## orthorhombic Sb2S3 (100)/orthorhombic BaB2Se6 (001) interface
r²SCAN+rVV10 with HSE06 band edges results
ΔE_v (Sb2S3 relative to BaB2Se6): 0.255 eV
ΔE_c (Sb2S3 relative to BaB2Se6): -0.551 eV

## Fm-3m Pt(111) on I-42d CuPN2(110)
r²SCAN+rVV10 results
minimum distance across the interface d_min: 2.06 angstrom
interface dipole (ID): 0.503 eV

## fluorite CaF2 (110) on a cubic CsBr (110) substrate
r²SCAN+rVV10 results
interfacial work of separation: 0.316 J/m²
minimum distance across the interface d_min: 2.99 angstrom
interface dipole (ID): 0.160 eV

## half-Heusler YNiSb (110) on a γ-AgI (110) substrate
r²SCAN+rVV10 results
interfacial work of separation: 1.48 J/m²
minimum distance across the interface d_min: 2.70 angstrom
interface dipole (ID): -0.881 eV

## Cd0.25Mg0.75S0.0625Te0.9375/MgTe heterojunction on a (001) CdTe substrate
HSE06 + SOC results
ΔE_c (MgTe relative to Cd0.25Mg0.75S0.0625Te0.9375): 0.380 eV
ΔE_v (Cd0.25Mg0.75S0.0625Te0.9375 relative to MgTe): 0.191 eV
theoretical E_g(Cd0.25Mg0.75S0.0625Te0.9375): 2.36 eV
theoretical E_g(MgTe): 2.93 eV

## trigonal Ag2BaS2 (0001) on a cubic SrTiO3 (110) substrate
r²SCAN+rVV10 results
interfacial work of separation: 0.620 J/m²
minimum distance across the interface d_min: 2.27 angstrom
interface dipole (ID): 0.183 eV

## Heusler Co2MnSn (111) on a cubic La (111) substrate
r²SCAN+rVV10 results
interfacial work of separation: 3.71 J/m²
minimum distance across the interface d_min: 2.30 angstrom
contact potential difference: 0.712 eV

## R-3m RbLaS2(10-14) on P63/mmc MoTe2(0001)
r²SCAN+rVV10 results
interfacial work of separation: 0.333 J/m²
minimum distance across the interface d_min: 3.67 angstrom
interface dipole (ID): -0.305 eV